DFT results

compound  space group  theory  result
Y3CaRb3Te7  P3m1, #156  BEEF-vdW  total magnetic moment per atom 0.00 μB per atom
Cr2SnO5  R-3m  r2SCAN+U+rVV10  atomic volume 11.2 Å³/atom
Bi2Ba2OSe4  C2/m, #12  DFT (r2SCAN)  total magnetic moment per atom 0.00 μB per atom
Mo5Si2  C2/c, #15  DFT (r2SCAN)  atomic volume 14.5 Å³/atom